Computed values

Compound	Symmetry	Case	Functional	Remark	Result
La<sub>3</sub>Pt<sub>2</sub>NiSn<sub>3</sub>(10-10)	P-62m, #189	19.7 Å film	DFT-r2SCAN	-	D(E) averaged from about 0.2 eV below to about 0.2 eV above E<sub>F</sub> 0.407 states/eV per atom
CrRu<sub>2</sub>(100)	Pnma, #62	10.3 Å film	DFT-r2SCAN	-	D(E) averaged from about 0.2 eV below to about 0.2 eV above E<sub>F</sub> 0.986 states/eV per atom
BaAgBi	P-6m2, #187	-	r2SCAN+SOC	-	D(E) averaged from about 0.2 eV below to about 0.2 eV above E<sub>F</sub> 0.182 states/eV per atom; avg. Fermi velocity v<sub>F</sub> 2.744 10⁵ m/s
VTeSe4	C2/m	sheet, 3 layers	rVV10	-	D(E) averaged from about 0.2 eV below to about 0.2 eV above E<sub>F</sub> 0.370 states/eV per atom; spin polarization near E<sub>F</sub> 72.53 %; highest spin magnetic moment among all atomic sites 1.321 Bohr magnetons
TaAu5	Amm2	(010) surface, 7.0 Å film	DFT (LDA)	doubtful	D(E) averaged from about 0.2 eV below to about 0.2 eV above E<sub>F</sub> 0.410 states/eV per atom
Cs<sub>4</sub>CaF<sub>5</sub>(001)	I4/m, #87	9.0 Å film	DFT-PBEsol	-	D(E) averaged from about 0.2 eV below to about 0.2 eV above E<sub>F</sub> 0.275 states/eV per atom
Ca<sub>3</sub>Ag<sub>2</sub>(100)	P4/mbm, #127	8.0 Å film	r2SCAN+SOC	doubtful	D(E) averaged from about 0.2 eV below to about 0.2 eV above E<sub>F</sub> 0.830 states/eV per atom
Ti<sub>2</sub>NbC<sub>2</sub>N(110)	I4mm, #107	13.0 Å film	vdW-DF3-opt2	-	D(E) averaged from about 0.2 eV below to about 0.2 eV above E<sub>F</sub> 0.374 states/eV per atom
ScAl2Si	I-4m2	(100) surface, 5.8 Å film	HISS	-	D(E) averaged from about 0.2 eV below to about 0.2 eV above E<sub>F</sub> 0.463 states/eV per atom
TiCuAl(11-20)	P-6m2, #187	8.4 Å film	DFT (LDA)	-	D(E) averaged from about 0.2 eV below to about 0.2 eV above E<sub>F</sub> 1.067 states/eV per atom
Zr<sub>2</sub>IrPtSi<sub>2</sub>(100)	Pmn2<sub>1</sub>, #31	5.8 Å film	DFT-r2SCAN	-	D(E) averaged from about 0.2 eV below to about 0.2 eV above E<sub>F</sub> 0.758 states/eV per atom
TaPd<sub>3</sub>(100)	Pmmn, #59	11.3 Å film	DFT-HSE06	-	D(E) averaged from about 0.2 eV below to about 0.2 eV above E<sub>F</sub> 0.396 states/eV per atom
Nb<sub>5</sub>Mo(110)	P4/mmm, #123	6.9 Å film	DFT-HSE06	-	D(E) averaged from about 0.2 eV below to about 0.2 eV above E<sub>F</sub> 0.802 states/eV per atom
Mg<sub>3</sub>Ag<sub>2</sub>Ga<sub>4</sub>Al<sub>2</sub>(0001)	P-3m1, #164	12.2 Å film	DFT-r2SCAN	-	D(E) averaged from about 0.2 eV below to about 0.2 eV above E<sub>F</sub> 0.284 states/eV per atom
Hf<sub>2</sub>RuGe<sub>2</sub>(100)	P4/mbm, #127	9.6 Å film	MS-PBEl	-	D(E) averaged from about 0.2 eV below to about 0.2 eV above E<sub>F</sub> 0.665 states/eV per atom
CaNiAl	-	(010) film, about 8 Å thick (on the ordered crystal's own axes), with Pt for the outermost Ni	HSEsol	-	D(E) averaged from about 0.2 eV below to about 0.2 eV above E<sub>F</sub> 0.335 states/eV per atom
Sc<sub>4</sub>Pd<sub>2</sub>AuGa(10-10)	R-3m, #166	5.4 Å film	DFT-HSE06	-	D(E) averaged from about 0.2 eV below to about 0.2 eV above E<sub>F</sub> 0.528 states/eV per atom
LaCoPdP2	-	(110) film, about 8 Å thick ({100} on the underlying tetragonal axes), with Ni for the outermost Co	HISS	-	D(E) averaged from about 0.2 eV below to about 0.2 eV above E<sub>F</sub> 0.345 states/eV per atom
HfZrAg	I4mm	-	OFR2	-	D(E) averaged from about 0.2 eV below to about 0.2 eV above E<sub>F</sub> 0.480 states/eV per atom; avg. Fermi velocity v<sub>F</sub> 4.302 10⁵ m/s
LaRuZn	-	film, in (10-10) orientation,, about 12 Å thick (on the ordered crystal's own axes)	DFT-r2SCAN	-	D(E) averaged from about 0.2 eV below to about 0.2 eV above E<sub>F</sub> 0.494 states/eV per atom
Y8Al	I4/mmm	-	SCAN+rVV10	-	D(E) averaged from about 0.2 eV below to about 0.2 eV above E<sub>F</sub> 1.579 states/eV per atom
MgPdGa(100)	Pnma, #62	5.8 Å film	DFT-PBEsol	-	D(E) averaged from about 0.2 eV below to about 0.2 eV above E<sub>F</sub> 0.480 states/eV per atom
TaSn<sub>2</sub>	I4/mcm, #140	-	DFT-PBEsol	-	D(E) averaged from about 0.2 eV below to about 0.2 eV above E<sub>F</sub> 0.577 states/eV per atom
LaZnRhGe2	I-4m2	(100) surface, 6.2 Å film	DFT-HSE06	-	D(E) averaged from about 0.2 eV below to about 0.2 eV above E<sub>F</sub> 0.492 states/eV per atom
Ba<sub>2</sub>RhNi(11-20)	R3m, #160	4.2 Å film	r2SCAN+rVV10	-	D(E) averaged from about 0.2 eV below to about 0.2 eV above E<sub>F</sub> 0.711 states/eV per atom; spin polarization near E<sub>F</sub> -23.23 %; highest spin magnetic moment among all atomic sites 0.685 Bohr magnetons
TiIn<sub>2</sub>(100)	Cmmm, #65	8.5 Å film	v2-sregTM	-	D(E) averaged from about 0.2 eV below to about 0.2 eV above E<sub>F</sub> 0.864 states/eV per atom
TaWMo<sub>4</sub>(100)	Cmmm, #65	8.9 Å film	DFT-r2SCAN	-	D(E) averaged from about 0.2 eV below to about 0.2 eV above E<sub>F</sub> 0.700 states/eV per atom
Ba<sub>2</sub>Rh	P-3m1, #164	-	r2SCAN+SOC	doubtful	D(E) averaged from about 0.2 eV below to about 0.2 eV above E<sub>F</sub> 0.612 states/eV per atom
Ir<sub>3</sub>Al<sub>4</sub>	R-3m, #166	-	DFT-r2SCAN	-	D(E) averaged from about 0.2 eV below to about 0.2 eV above E<sub>F</sub> 0.405 states/eV per atom
In5AsSb4	R-3m	(11-20) surface, 8.4 Å film	DFT-HSE06	-	D(E) averaged from about 0.2 eV below to about 0.2 eV above E<sub>F</sub> 0.461 states/eV per atom
Sn3Te2S2	C2/m	-	vdW-DF3-opt1	-	D(E) averaged from about 0.2 eV below to about 0.2 eV above E<sub>F</sub> 0.406 states/eV per atom
HfNb2VC4	I4/mmm	(100) surface, 8.9 Å film	DFT-r2SCAN	-	D(E) averaged from about 0.2 eV below to about 0.2 eV above E<sub>F</sub> 0.302 states/eV per atom